We ran RPBE on carbon at the Σ7 (321)[-111] symmetric tilt grain boundary in body-centered cubic tungsten (area per solute atom of 0.94 nm²) (remark: only its sign in r2SCAN was checked against measurements) and found that its Rice-Wang change in work of separation per solute atom, solute at its most stable site on either fracture surface (negative if embrittling) is 0.04 eV. We ran ωB97X-D3(BJ) on gaseous GeMe2I2⁺ (doublet, rearranged, cation of: diiododimethylgermane) and found that its Ge Hirshfeld charge is 0.42 e, its Hirshfeld net atomic charge on each iodine is 0.23 e, its Ge Hirshfeld spin population is 0.01 and its per-atom I Hirshfeld spin population is 0.50. When dissociative electron capture by gaseous GeH2(NH2) to give GeH(NH2) + H⁻ is calculated with r²SCAN-D4//ωB97X-D3(BJ) (remark: not checked against measurements), the thermochemical onset at 0 K is 1.15 eV. When fcc Ir Σ7 (321)[-111] symmetrical tilt boundary containing H (area per solute atom of 0.83 nm²) is calculated with RPBE (remark: the same calculation in r2SCAN missed its lab check), the min E_seg vs. interstitial solute in bulk Ir (E_seg < 0: segregation favored) is -0.68 eV. When the pre-reaction complex of the gas-phase ligand exchange MoCl4 + Si2H6 → MoHCl3 + SiH3SiH2Cl (on the triplet surface) is calculated with PBE0-D3(BJ)//ωB97X-D3(BJ) (remark: not checked against measurements), the enthalpy relative to the separated reactants at 298 K is -17.0 kJ mol⁻¹. When the reaction Hacac → acac* + H* (by O-H scission; Hacac = acetylacetone (enol)) on amorphous Ta2O5 film surface with an areal OH density of 4.7/nm² (supercell area 1.27 nm², p_gas = 10 Pa) is calculated with transition-state theory on r²SCAN+rVV10 (remark: this method missed its lab check on sticking probabilities; one patch of a glass that a learned potential made; the product can fall back, so it assumes a further step that takes 1 s; the product is barely a minimum; the slab has a lower form; with estimated vibrations), the log10(net TOF / s⁻¹) at 150 °C, without competing reactions is -2.4, the log10(net TOF / s⁻¹) at 250 °C, without competing reactions is -4.4, the log10(net TOF / s⁻¹) at 350 °C, without competing reactions is -6.1 and the log10(net TOF / s⁻¹) at 450 °C, without competing reactions is -7.4. When the Ge(SiH3)2(OH)-SiH3 + H2O2 reaction in water (Ge–Si bond oxidation, cluster model of SiGe) (3 extra explicit H2O, [etchant] = 1 M, multistep oxidation pathway) is calculated with PBE0-D3(BJ)/SMD//B3LYP-D4 (remark: this method missed its lab check), the G(product complex) − G(separated reactants) at 25 °C is -405.3 kJ mol⁻¹. When In3Mg in Pm-3m, cubic (relaxed using the r2SCAN functional) is calculated with LAK, the ⟨v_F⟩ is 15.4 ×10⁵ m/s. We ran HSE06 on r²SCAN geometries on an O atom (neighbours Ga at 1.84 Å (which has 3 O), Zn at 1.92 Å (4 O), In at 2.08 Å (5 O); 2.85 Å from the defect) at an O vacancy (charge +1; the missing O was bonded to 2 In and 1 Ga; nearest metals In at 1.8 Å, Ga at 2.0 Å, Zn at 3.0 Å, In at 3.1 Å and Ga at 3.4 Å) in reduced-density amorphous InGaZnO4 (ρ = 4.75 g cm⁻³) (remark: not checked against measurements; a learned potential made the glass; this form is never the stable one in HSE06) and found that its ¹⁷O isotropic hyperfine coupling constant is -31.3 MHz, its smallest-magnitude principal value of the ¹⁷O hyperfine tensor is -19.8 MHz, its intermediate-magnitude principal value of the ¹⁷O hyperfine tensor is -20.1 MHz and its largest-magnitude principal value of the ¹⁷O hyperfine tensor is -53.8 MHz. When the Ta vacancy at the (112) coherent twin boundary in Ta in Im-3m, cubic (after in-plane rigid-body translation from the ideal configuration) is calculated with r2SCAN, the relaxation volume at a bulk-like site far from the fault plane is -7.7 Å^3. We ran r²SCAN+rVV10 on rutile-structured TiO2 ((110) film clamped to the lattice of MoO2, space group Imma, the ideal rutile cell's axes a ≤ b) (remark: not checked against measurements; from finite fields, so perhaps 2-3% low) and found that its ε_∞,aa is 5.64, its high-frequency dielectric constant along b is 5.64 and its cc component of the high-frequency dielectric tensor ε_∞ is 7.09. We ran PBEsol ΔSCF on r²SCAN+rVV10 geometries on a surface Al atom (bonded to 6 Ni and 4 Al, and to B of the adsorbate; level with the adsorbate-free surface's top heavy atom; one of 2 alike) beside reacted B2H6 (split into B2H5 (on Al and Ni) and H (on Ni)) on clean (110) surface of NiAl (θ = 1.08 nm⁻²) (remark: its lab check passed, but had no case like this; other products may be lower) and found that its Al 2p3/2 BE shift from the substrate signal is 0.27 eV. When H atom elimination from GeH3F upon gas-phase electron capture to leave the GeH2F⁻ anion is calculated with B2GP-PLYP-D3(BJ)//ωB97X-D3(BJ) (remark: not checked against measurements), the thermochemical onset at 0 K is 1.56 eV. When the band of the rock of CH3 bonded to N (the 3rd highest in wavenumber of 3 such; 6 modes per cell) at the reacting site after the step O-H* + Hf(NMe2)4 → O-Hf(NMe2)3* + HNMe2 on Ge(100)-(2×1) with coadsorbed OH and H (one pair per dimer, all OH along one edge of the dimer row) (1.3 nm² per periodic cell) is calculated with r²SCAN+rVV10 (remark: the product may have lower forms), the lowest harmonic normal-mode frequency within the band is 1078 cm⁻¹ and the upper end of the band's harmonic frequency range is 1115 cm⁻¹. When Y- and Nb-codoped o-HfO2 (Pca2₁), Y at 6.25% and Nb at 6.25% of the cation sublattice (zero pressure, single Hf28Y2Nb2O64 SQS realization, uniform (no nucleation or domain walls) switching through the tetragonal phase) is calculated with HSE06 on r²SCAN+rVV10 geometries (remark: not checked against measurements), the barrier height for polarization switching is 58.9 meV per formula unit. When a C atom (in CH3AlCl; bonded to 3 H and Al) of reacted AlMe2Cl (split into CH3AlClF (with F from the slab, on F) and CH3 (on Si)) on F/Si(100)-(2×1) (1 ML, one F per dimer atom) (θ = 0.85 nm⁻²) is calculated with r²SCAN ΔSCF on r²SCAN+rVV10 geometries (remark: not checked against measurements; other products may be lower), the chemical shift of the carbon 1s binding energy relative to carbon bound to 3 H and Al in vapour-phase dimethylaluminium chloride is -0.14 eV, the initial-state part of the C 1s shift (relative to C bonded to 3 H and Al in gaseous AlMe2Cl) is 0.90 eV and the final-state (screening) part of the C 1s shift (relative to C bonded to 3 H and Al in gaseous AlMe2Cl) is -1.04 eV.